DFT results

| compound | theory | remark | result |
|---|---|---|---|
| Ga2Te5(121) with an Ag(111) overlayer, coincidence cell 2 | r2SCAN+rVV10 | - | shortest distance across the interface 2.53 Å; interface dipole Δ -0.511 eV |
| Pnma SrRuO3(101) on Fm-3m MgS(100) | r2SCAN+rVV10 with HSE06 band edges | this method failed a lab check: a barrier's change between two metals on one substrate | Schottky barrier height for electrons 2.67 eV; Schottky barrier height for holes 1.17 eV |
| P63mc CdS(10-10) on P4/nmm LaCuOS(001) | r2SCAN+rVV10 | - | interface separation energy 0.927 J m-2; shortest distance across the interface 2.45 Å; interface dipole Δ 0.364 eV |
| rhombohedral MoS2(0001) on a SnTe(100) substrate | r2SCAN+rVV10 with HSE06 band edges | - | ΔE_v (film relative to the substrate) -1.12 eV; ΔE_c (film relative to the substrate) 0.0327 eV |
| Ir2P(110) with a 1T'-MoTe2(001) overlayer | r2SCAN+rVV10 | - | interface separation energy 1.11 J m-2; shortest distance across the interface 2.59 Å; contact potential -0.525 eV |
| OsAs2(010) on an AlP(100) substrate, coincidence cell 2 | r2SCAN+rVV10 with HSE06 band edges | - | ΔE_v (film relative to the substrate) 0.506 eV; ΔE_c (film relative to the substrate) -0.506 eV |
| CsAgO(101) with an Ag(111) overlayer | r2SCAN+rVV10 | - | shortest distance across the interface 2.21 Å; interface dipole Δ 3.11 eV |
| Fm-3m VN(100) on P63/mmc Al5C3N(0001) | r2SCAN+rVV10 | this method failed a lab check: work of separation | interface separation energy 1.40 J m-2 |